Simulation summary

According to r2SCAN+rVV10, a Pca2_1 Hf0.5Zr0.5O2 (010) slab in vacuum (2 cation layers) (polar axis c, Hf and Zr in alternate planes, bare) (remark: not checked against measurements; the film left that phase as it relaxed, and what it became depends on the search; the k-mesh can miss a band edge) has an ionisation energy (mean of both faces) of 7.68 eV, an electron affinity (mean of both faces) of 3.67 eV and a computed band gap (counting any surface states) of 4.0 eV.